First-principles data

* IrPt4Cu7Au2Ga2 [P2/m], (21-2) surface: RPBE adsorption energy of atomic carbon at the GGA-RPBE level 2.46 eV
* Lu1 Pt1 Sn1 [P-62m], (11-21) face: RPBE adsorption energy of atomic carbon at the GGA-RPBE level 3.26 eV, E_ads of CH3 (RPBE) 0.76 eV, DFT-RPBE adsorption energy of atomic carbon minus that of CH3 2.50 eV
* B2 Ga1 Mo2 [P4/mbm], (201) face, slab: large: RPBE adsorption energy of atomic carbon at the GGA-RPBE level 2.05 eV, adsorption energy of atomic oxygen at the GGA-RPBE level -0.98 eV, difference in energy of adsorption (C minus O) at the GGA-RPBE level 3.03 eV
* Al8 Ni6 Pt4 Ti1 Zn1 [I-4], (120) face: RPBE adsorption energy of atomic carbon at the GGA-RPBE level 2.39 eV
* Mg14Rh6IrCu21 [P1]: RPBE (remark: +2.09 eV and +2.18 eV on other faces) adsorption energy of atomic carbon at the GGA-RPBE level 2.71 eV
* Ga8 In2 Ni3 Pt2 [R-3m], (0001) face: RPBE adsorption energy of atomic carbon at the GGA-RPBE level 4.36 eV, E_ads of CH3 (RPBE) 0.87 eV, DFT-RPBE adsorption energy of atomic carbon minus that of CH3 3.49 eV
* In1 Pd2 Ti2 [P4/mbm], (201) face: RPBE adsorption energy of atomic carbon at the GGA-RPBE level 1.80 eV
* Ga1 Mn2 Ni4 Sn1 [P4/mmm], (112) face: RPBE adsorption energy of atomic carbon at the GGA-RPBE level 2.02 eV, adsorption energy of atomic oxygen at the GGA-RPBE level -0.08 eV, difference in energy of adsorption (C minus O) at the GGA-RPBE level 2.10 eV
* Bi1 Rh2 Te3 [P21/m], (100) face: RPBE adsorption energy of atomic carbon at the GGA-RPBE level 4.63 eV, E_ads of CH3 (RPBE) 1.11 eV, DFT-RPBE adsorption energy of atomic carbon minus that of CH3 3.51 eV
* Lu2NiSn6 [Cmmm], (010) surface: RPBE adsorption energy of atomic carbon at the GGA-RPBE level 2.61 eV, E_ads of CH3 (RPBE) 0.44 eV, DFT-RPBE adsorption energy of atomic carbon minus that of CH3 2.17 eV
* Al1 La1 N2 [Pnma]: RPBE adsorption energy of atomic carbon at the GGA-RPBE level 3.06 eV
* ReB3 [P-6m2], (10-10) surface: RPBE adsorption energy of atomic carbon at the GGA-RPBE level 1.70 eV, adsorption energy of atomic oxygen at the GGA-RPBE level -0.45 eV, difference in energy of adsorption (C minus O) at the GGA-RPBE level 2.15 eV
* Pt3 S8 Se6 Ta4 [P-3], (0001) face: RPBE adsorption energy of atomic carbon at the GGA-RPBE level 4.43 eV, E_ads of CH3 (RPBE) 0.72 eV, DFT-RPBE adsorption energy of atomic carbon minus that of CH3 3.71 eV
* Ag2HgGeTe3Se [Cm], (010) surface: RPBE (remark: relaxed again to an a axis 7% longer than its try's) adsorption energy of atomic carbon at the GGA-RPBE level 4.44 eV
* Ge2 Ir2 Pb1 Sn3 [P21], (100) face, slab: large: RPBE adsorption energy of atomic carbon at the GGA-RPBE level 3.96 eV, E_ads of CH3 (RPBE) 0.83 eV, DFT-RPBE adsorption energy of atomic carbon minus that of CH3 3.13 eV
* D022 VPt3 [I4/mmm], (112) face, slab: large: RPBE adsorption energy of atomic carbon at the GGA-RPBE level 2.38 eV
* PtSbSe [P213], (100) surface: RPBE adsorption energy of atomic carbon at the GGA-RPBE level 4.10 eV, E_ads of CH3 (RPBE) 0.94 eV, DFT-RPBE adsorption energy of atomic carbon minus that of CH3 3.16 eV
* Co1 Mn1 Ni1 Si1 [F-43m], (110) face, slab: large: RPBE adsorption energy of atomic carbon at the GGA-RPBE level 1.83 eV, adsorption energy of atomic oxygen at the GGA-RPBE level -0.24 eV, difference in energy of adsorption (C minus O) at the GGA-RPBE level 2.07 eV
* Cd1 Cu4 Tb1 [F-43m]: RPBE adsorption energy of atomic carbon at the GGA-RPBE level 3.33 eV
* Pd4 Se1 [P-421c]: RPBE (remark: +2.07 eV on another face) adsorption energy of atomic carbon at the GGA-RPBE level 2.31 eV
* Ga2 Ge1 Ni2 [P-3m1], (0001) face: RPBE adsorption energy of atomic carbon at the GGA-RPBE level 3.20 eV, E_ads of CH3 (RPBE) 0.60 eV, DFT-RPBE adsorption energy of atomic carbon minus that of CH3 2.60 eV
* B2 C2 Mg1 [Pbcm], (001) face: RPBE adsorption energy of atomic carbon at the GGA-RPBE level 3.83 eV
* Ge1 Ru4 Sn1 Ta2 [P4/mmm], (112) face, slab: large: RPBE adsorption energy of atomic carbon at the GGA-RPBE level 2.21 eV, adsorption energy of atomic oxygen at the GGA-RPBE level -0.79 eV, difference in energy of adsorption (C minus O) at the GGA-RPBE level 3.00 eV
* As4 Ba4 O3 Zn5 [C2221], (170) face: RPBE (remark: relaxed again to a volume 8% larger than its try's) adsorption energy of atomic carbon at the GGA-RPBE level 4.08 eV
* B2 PdBe, (110) face: RPBE adsorption energy of atomic carbon at the GGA-RPBE level 2.68 eV, E_ads of CH3 (RPBE) 0.85 eV, DFT-RPBE adsorption energy of atomic carbon minus that of CH3 1.82 eV
* Co1 Ga1 Mn1 Ni1 [F-43m], (110) face, slab: large: RPBE adsorption energy of atomic carbon at the GGA-RPBE level 1.55 eV, adsorption energy of atomic oxygen at the GGA-RPBE level -0.28 eV, difference in energy of adsorption (C minus O) at the GGA-RPBE level 1.83 eV
* Ga1 Pd2 Sn3 [R-3m], (0001) face, slab: large: RPBE adsorption energy of atomic carbon at the GGA-RPBE level 4.69 eV, E_ads of CH3 (RPBE) 0.93 eV, DFT-RPBE adsorption energy of atomic carbon minus that of CH3 3.76 eV
* As2 Ga1 Pd7 [I4/mmm], (001) face: RPBE adsorption energy of atomic carbon at the GGA-RPBE level 3.17 eV, DFT-RPBE adsorption energy of atomic carbon minus that of CH3 2.39 eV